B-ditantalum pentoxide, (001) biaxial strain, ε = +1.2% by DFT (PBEsol) => directionally averaged hole effective mass (harmonic mean) 4.903 m₀, E(ε) − E(0) 2.659 meV atom⁻¹, mean in-plane stress σ∥ (positive = tensile) 3.233 GPa
GeSi3C4 (P3m1), +1.5% uniaxial strain along [0001] by WC => directionally averaged hole effective mass (harmonic mean) 0.567 m₀